| Compound | Space group | System | Method | Surface energy [J/m2] |
|---|---|---|---|---|
| La5Si3O13 | P63/m | (11-20) surface | r2SCAN | 0.75 |
| Ti₃MoC₄(011̄8) surface | R3̄m | - | r2SCAN | 1.55 |
| chalcopyrite ZnSnP₂(001) surface | I4̄2d | - | r2SCAN+rVV10 | 1.00 |
| CsSbSe₂(010) surface | P2₁/c | - | r2SCAN+rVV10 | 0.30 |
| Ti₅Nb₃(001) surface | P4/mmm | - | PBEsol | 1.78 |
| CaSn₄Te₅(110) surface | I4/mmm | - | r2SCAN+rVV10 | 0.33 |
| MnFe₈(211) surface | I4/mmm | - | r2SCAN | 2.54 |
| CrN₂(101̄4) surface | P6₃/mmc | NM calculation | r2SCAN | 2.81 |
| Sr₃Ni₄In₄(211) surface | I4̄3m | NM calculation | r2SCAN | 0.94 |
| NiAs-type ScTe(101̄0) surface | P6₃/mmc | - | PBEsol | 0.71 |
| Tm₃Rh₄Cd(011̄5) surface | R3̄m | - | r2SCAN | 1.69 |
| Cu₂GeSe₄(100) surface | I4̄2m | - | r2SCAN+rVV10 | 0.47 |
| FeNiAl₅(011) surface | Amm2 | NM calculation | r2SCAN | 1.65 |
| BaPdGa₆(111) surface | P4/mmm | - | r2SCAN | 0.89 |
| YVO3 | Pnma | (121) surface | r2SCAN | 1.46 |
| Mg₂AlSbN₄(120) surface | Pmn2₁ | - | r2SCAN | 1.58 |